PBE run on AlIn4GaTe3Se3, sheet, -1.5% biaxial strain in its plane finished: hole mass (harmonic mean over directions) = 3.002 m_e, energy relative to the unstrained cell = 3.511 meV/atom, mean in-plane stress, positive in tension = -1.031 N/m
GLLB-SC run on LiCuO (I4/mmm, no. 139) finished: hole mass (harmonic mean over directions) = 2.996 m_e
PBE run on Li5Cl4Br (I4/mmm, no. 139) finished: hole mass (harmonic mean over directions) = 1.074 m_e
PBEsol run on Al2PAs (Pmn2_1, no. 31), on the lattice of Ga2PAs finished: hole mass (harmonic mean over directions) = 0.345 m_e